Simulation summary

amorphous oxide of In and Zn in the atomic ratio 1:5, Zn atom (bonded to 4 O; 2.62 Å from the defect) at interstitial H (charge +1; as a hydroxyl; nearest metals Zn at 2.4 Å, Zn at 2.5 Å, Zn at 2.5 Å, Zn at 2.6 Å and In at 2.7 Å); LAK on r²SCAN geometries (remark: such values missed their lab check; a learned potential made the glass); nuclear quadrupole coupling constant C_Q of ⁶⁷Zn 30.8 MHz
amorphous Ga-Zn oxide (Ga:Zn = 1:1), Zn atom (bonded to 4 O; to 6 O without the defect; 3.34 Å from the defect) at interstitial H (charge -1; as a hydroxyl; nearest metals Zn at 2.3 Å, Zn at 2.4 Å, Ga at 2.6 Å, Zn at 2.9 Å and Ga at 2.9 Å); LAK on r²SCAN geometries (remark: such values missed their lab check; a learned potential made the glass; metals trap two of the electrons; includes a lasting rearrangement of the glass); nuclear quadrupole coupling constant C_Q of ⁶⁷Zn -14.8 MHz
amorphous oxide of Ga and Zn in the atomic ratio 1:5, Zn atom (bonded to 4 O; 2.57 Å from the defect) (the lower in coupling of 2 such) at interstitial H (charge +1; as a hydroxyl; nearest metals Zn at 2.3 Å, Zn at 2.3 Å, Zn at 2.5 Å, Zn at 2.6 Å and Zn at 2.6 Å); LAK on r²SCAN geometries (remark: such values missed their lab check; a learned potential made the glass); nuclear quadrupole coupling constant C_Q of ⁶⁷Zn 26.4 MHz
amorphous Ga-Zn oxide (Ga:Zn = 1:2), Zn atom (bonded to 3 O at 1.87 to 1.92 Å), defect-free, quenched sample 7; LAK on r²SCAN geometries (remark: such values missed their lab check; a learned potential made the glass); nuclear quadrupole coupling constant C_Q of ⁶⁷Zn 52.2 MHz
amorphous oxide of In and Zn in the atomic ratio 1:2, Zn atom (bonded to 4 O; 3.38 Å from the defect) at an O vacancy holding one H (charge -1; as H on metal; the missing O was bonded to 5 Zn; nearest metals Zn at 1.8 Å, Zn at 1.9 Å, Zn at 2.1 Å, Zn at 2.2 Å and Zn at 2.3 Å); r²SCAN (remark: such values missed their lab check; a learned potential made the glass; it may ionize in a larger cell; metals trap two of the electrons, and in HSE06 such forms are almost never as stable as charge +1; the sign means little, as η is near 1); nuclear quadrupole coupling constant C_Q of ⁶⁷Zn -12.7 MHz; EFG tensor asymmetry 0.92